Calculated properties

Zr3Ge3N8 (space group R-3m) / PBEsol / long-wavelength index of refraction (isotropic average) 3.067
MoNi2Al3 (space group P4/mmm) / OFR2 / formation energy -0.47 eV per atom
yttrium monochloride (YCl) (space group C2/m) / LDA / mean density of states in a window of roughly ±0.4 eV centred on E_F 1.121 states/eV per atom
CdMg2Zn2STe4 (space group Cm) / LDA (remark: doubtful: it includes the strain energy of another functional's geometry) / formation energy -0.62 eV per atom